Calculated properties

aqueous [Ru(NH3)5(H2O)]³⁺, octahedral, doublet by ωB97M-V/SMD//B3LYP-D4 with no outer waters -> lowest Wiberg bond order from Ru to ammonia 0.41, highest Wiberg bond order from Ru to ammonia 0.48, Wiberg bond order from Ru to water 0.34
[Ru(NH₃)₃(H₂O)₃]³⁺(aq), spin-1/2 octahedral complex by ωB97M-V/SMD//B3LYP-D4 with no outer waters -> lowest Wiberg bond order from Ru to ammonia 0.49, highest Wiberg bond order from Ru to ammonia 0.50, lowest Wiberg bond order from Ru to water 0.30, highest Wiberg bond order from Ru to water 0.33